- C26H40O2 in No. 2: r2SCAN+rVV10 shifted to the HSE06 gap onset of direct absorption at 1 per μm 3.81 eV, computed onset above band gap 0.00 eV, onset of direct absorption at 10 per μm 3.85 eV, direct absorption at 589 nm 0.00 per μm, efficiency of an ideal solar cell 0.5 μm thick by direct absorption 0.2 %